DFT results

Within r²SCAN-D4//ωB97X-D3(BJ), the gas-phase dissociative ionization e⁻ + Co(NH2)(cod) → Co(cod)⁺ + NH2 + 2 e⁻ (cod: 1,5-cyclooctadiene) (remark: not checked against measurements) is found to have a thermochemical threshold energy at 0 K of 8.69 eV.

A P_Ge-Sb_Ge pair in α-germanium (total spin moment of 1 μB in the +1 charge state and 0 μB in the 0 charge state) was studied in HISS (remark: one charge is never the lowest (negative U); it has rearranged away from the named sites; the pair isn't bound at some charges; one vibration describes it poorly; such values missed their lab check), where its Huang Rhys factor (charge +1, from the geometry of charge 0) equals 41, its effective phonon energy (charge +1, along the +1/0 configuration coordinate) equals 19 meV and its effective phonon energy (charge 0, along the +1/0 configuration coordinate) equals 19 meV.

the reaction Al(N(CH3)2)3* → Al(N(CH3)2)2* + N(CH3)2* on Al-terminated RuAl(100) precovered with 14.9 Al per nm² (1.61 nm² cell) was studied in optB88-vdW//rev-vdW-DF2 (remark: the same calculation in rev-vdW-DF2 missed its lab check on clean surfaces' barriers; the surface itself rearranges; the layer is metastable), where its activation barrier from the adsorbed reactant equals 0.98 eV.

A Ga_Sn-Hᵢ pair in cassiterite (tin dioxide) (charge +1, spin 1/2, about C1 symmetry, nucleus: H with 1 O at 0.98 Å, part of the defect, 2.45 Å from the atom with the most spin) was studied in PBEsol on HSE06 geometries, where its isotropic ¹H hyperfine coupling a equals 0.84 MHz, its axial ¹H hyperfine coupling b (A∥ = a + 2b) equals 2.30 MHz and its net spin on the atom (in its Voronoi cell) equals 0.001 electrons.

Within transition-state theory on RPBE with r²SCAN+rVV10's prefactor, Au/Pt(100) (single adatom) (remark: the same calculation in r2SCAN+rVV10 missed its lab check on barriers; the prefactor is assumed, and may be tenfold off) is found to have a rate per path of exchange with a surface atom (25 °C) of 730 s⁻¹, a rate per path of exchange with a surface atom (100 °C) of 57000 s⁻¹, a rate per path of exchange with a surface atom (250 °C) of 8.3e+06 s⁻¹ and a rate per path of exchange with a surface atom (400 °C) of 1.3e+08 s⁻¹.

A Hf_Al-Y_Al pair in wurtzite aluminum nitride in P6₃mc, #186 (charge -1, spin 1, about Cs symmetry, nucleus: Al with 4 N at 1.88 to 1.90 Å, 5.44 Å from the atom with the most spin, mean of 2 alike) was studied in DD-PBE0 on HSE06 geometries, where its quadrupole coupling eQVzz/h of ²⁷Al equals 1.96 MHz and its net spin on the atom (in its Voronoi cell) equals 0.004 electrons.

Within LAK on r²SCAN geometries, an In atom (bonded to 5 O and 1 H; to 6 O without the defect; 2.13 Å from the defect) at an O vacancy holding one H (charge -1; as H on metal; the missing O was bonded to 3 In and 2 Zn; nearest metals In at 1.8 Å, Zn at 2.1 Å, In at 2.3 Å, In at 2.8 Å and Zn at 2.9 Å) in a-In-Zn-O (cation ratio In:Zn = 1:2) (remark: such values missed their lab check, which had only other elements; a learned potential made the glass; it may ionize in a larger cell; metals trap two of the electrons, and in HSE06 such forms are almost never as stable as charge +1) is found to have a quadrupole coupling C_Q of ¹¹⁵In of 183 MHz.

A Be_B-Hᵢ pair in c-boron nitride (charge 0, Cs symmetry, local vibrational mode: the highest of 2, mainly a stretch of N-H) was studied in DFT-r2SCAN, where its share of the mode's kinetic energy (on the defect's H) equals 0.94, its share of the mode's kinetic energy (on an N 1.02 Å from the defect's H) equals 0.06 and its angle of the motion from a ⟨110⟩ direction (for the defect's H) equals 16 degrees.

Within optB88-vdW//rev-vdW-DF2, the reaction of Rh(acac)2* with O* to form Rh(CH₃C(O)CHC(CH₂)O)(acac)* and OH* on the Rh(100) surface (acac: acetylacetonate) (remark: the same calculation in rev-vdW-DF2 missed its lab check) is found to have an activation barrier from the separately adsorbed reactants of 0.75 eV.

Within PW6B95-D3(BJ)//ωB97X-D3(BJ), the product complex of the gas-phase protolysis Sc(MeCp)3 + CH3OH → Sc(CH3O)(MeCp)2 + MeCpH (singlet; MeCpH: 1-methylcyclopentadiene) (remark: not checked against measurements) is found to have an enthalpy at 298 K relative to the separated reactants of -81.4 kJ/mol.

A Be_C center in tungsten carbide (WC) in P-6m2, #187 (Δμi ≤ 0 and vacancy E_f ≥ 0 as the only bounds on the rich limits, no limits from other compounds) was studied in DFT-r2SCAN (remark: not checked against measurements), where its solution energy (W-rich, Be from bulk Be) equals 3.40 eV and its solution energy (C-rich, Be from bulk Be) equals 3.86 eV.

Within r²SCAN on HSE06 geometries, a Mg_Hf-Ta_Hf pair in ordered Hf₀.₅Zr₀.₅O₂ in Pc, #7 (polar orthorhombic phase, Hf and Zr in alternate (001) planes, charge 0, spin 1/2, about C1 symmetry, nucleus: Ta with 7 O at 1.87 to 2.26 Å, part of the defect, 3.76 Å from the atom with the most spin) is found to have a net spin on the atom (in its Voronoi cell) of 0.000 electrons.

GaAs:Y (F-43m, N_Y = 3.4×10²⁰ cm⁻³, 1.56% of Ga sites) (periodic dopants in the neutral charge state, lattice vectors of the r2SCAN-relaxed undoped host, spin-orbit effects omitted) was studied in LAK on r²SCAN geometries (remark: not checked against measurements), where its mean energy of the Y d level in the conduction band (above the valence band edge) equals 2.39 eV, its bottom of the Y d level in the conduction band (above the valence band edge) equals 2.06 eV, its top of the Y d level in the conduction band (above the valence band edge) equals 2.62 eV, its filling of the Y d level in the conduction band equals 0.0 % and its share on Y of the Y d level in the conduction band equals 35 %.

the gas-phase dissociative ionization e⁻ + YH(NMe2)2 → Y(NMe2)2⁺ + H + 2 e⁻ was studied in ωB97M-V//ωB97X-D3(BJ) (remark: not checked against measurements), where its thermochemical threshold energy at 0 K equals 8.28 eV.

Within DFT-PBEsol, adsorbed atomic Si on the (110) surface of Mo in Im-3m (unreconstructed, with the step along [1-11], on the vicinal (5 4 -1) surface with terraces 11.5 Å wide, one Si per 8.1 Å of step, with Si in the terrace's middle, bonded to 2 Mo of the terrace) is found to have a height above the unrelaxed terrace of 1.83 Å and a shortest Si-Mo distance of 2.41 Å.

Within DD-PBE0 on HSE06 geometries, a C_O-F_O pair in α-alumina (charge +1, spin 1, about C1 symmetry, nucleus: O with 4 Al at 1.86 to 1.98 Å, 2.72 Å from the atom with the most spin) (remark: the ground state is unsure) is found to have an isotropic ¹⁷O hyperfine coupling a of -12.3 MHz, an axial ¹⁷O hyperfine coupling b (A∥ = a + 2b) of -3.23 MHz, a quadrupole coupling eQVzz/h of ¹⁷O of 2.22 MHz and a net spin on the atom (in its Voronoi cell) of 0.039 electrons.

Within DFT-r2SCAN, a N_S-N_S pair in tungstenite (tungsten disulfide) in P6₃/mmc, #194 (2H polytype, at the measured lattice, charge 0, Cs symmetry, atom: one of the defect's two N, with 3 W as neighbours) is found to have an on-site force constant (stiffest axis, with all other atoms held) of 18.5 eV/Å², an on-site force constant (middle axis, with all other atoms held) of 17.7 eV/Å² and an on-site force constant (softest axis, with all other atoms held) of 16.4 eV/Å².

the surface step AlCl₂* + CuCl* → AlCl₃* + Cu* on the Al/Cu-terminated (001) surface of η2-CuAl, indexed with b < c < a was studied in rev-vdW-DF2 (remark: this method missed its lab check; the saddle is only one stage's, and another may be higher; DFT didn't follow the whole path), where its activation barrier from the separately adsorbed reactants equals 0.26 eV.

an NbOI2-type monolayer of NbOCl2 (at -2% strain along the metal-oxygen chain axis with the other axis held, relaxed from a polar start) was studied in PBEsol with spin-orbit coupling (remark: not checked against measurements; it has no polar well), where its valence band maximum relative to the vacuum above (at S) equals -5.978 eV and its conduction band minimum relative to the vacuum above (at Γ) equals -5.294 eV.

the reaction Hf(N(CH3)2)3(Cp)* → Hf(N(CH3)2)3* + (Cp)* on Si-terminated HfSi(210) (axes b < c < a) was studied in rev-vdW-DF2 (remark: this method missed its lab check; DFT didn't follow the whole path), where its activation barrier from the adsorbed reactant equals 0.48 eV and its energy of the transition state relative to the gas-phase reactant equals -1.14 eV.

Be-doped polar orthorhombic HfO₂ (Pca2₁) with Be on 3.12% of cation sites and charge-compensating vacancies on 1.56% of O sites ((111) film, 0% biaxial strain, Hf₃₁BeO₆₃ SQS cell, homogeneous polarization switching with polar and spacer layers interchanged) was studied in r²SCAN+rVV10 (remark: this method missed its lab check; another path to the same state is lower; real films switch at far lower fields), where its intrinsic coercive field from the path's steepest slope (forward) equals 16.7 MV/cm and its intrinsic coercive field from the path's steepest slope (backward) equals 16.5 MV/cm.

A V_O center in C-type scandium oxide (total spin moment of 0 μB in the +2 charge state and 1 μB in the +1 charge state) was studied in DD-r²SCAN (remark: such barriers missed their lab check, and real ones can be far lower), where its classical capture barrier from the configuration-coordinate curves (electron capture at charge +2) equals 0.66 eV, its Marcus capture barrier (electron capture at charge +2) equals 0.58 eV, its classical capture barrier from the configuration-coordinate curves (hole capture at charge +1) equals 1.83 eV and its Marcus capture barrier (hole capture at charge +1) equals 1.59 eV.

the Pt(111)/w-Al₀.₆₇Sc₀.₃₃N(0001)/Pt(111) capacitor in short circuit (8 cation planes thick, ordered alloy (minority cations in zigzag chains), epitaxially strained fcc Pt, ideally abrupt interfaces, single polar domain, Ti as the top electrode's first atomic plane, P down, away from the top interface) was studied in PBEsol on r²SCAN+rVV10 geometries (remark: the same calculation in HSE06 missed its lab check; an electrode reconstructed), where its electron barrier (interface that the polarization points away from) equals 0.42 eV, its electron barrier (interface that the polarization points toward) equals 1.95 eV, its hole barrier (interface that the polarization points away from) equals 2.51 eV and its hole barrier (interface that the polarization points toward) equals 0.98 eV.

Within LAK on r²SCAN geometries, GaAlAs₂ (P-4m2) at a substitutional O doping level of 1.4×10²¹/cm³ (6.25% of As positions) (ordered alloy, periodic array of neutral dopants, at the undoped r2SCAN lattice, site symmetry mm2, no spin-orbit coupling) (remark: not checked against measurements; another form is close in energy, and other methods may prefer it) is found to have a calculated mean energy of the lowest majority-spin impurity band in the gap (above the valence band edge) of 0.92 eV, a calculated bottom of the lowest majority-spin impurity band in the gap (above the valence band edge) of 0.56 eV, a calculated top of the lowest majority-spin impurity band in the gap (above the valence band edge) of 1.02 eV, a filling of the lowest majority-spin impurity band in the gap of 100 %, a share on O of the lowest majority-spin impurity band in the gap of 9 % and a share on O's neighbors of the lowest majority-spin impurity band in the gap of 43 %.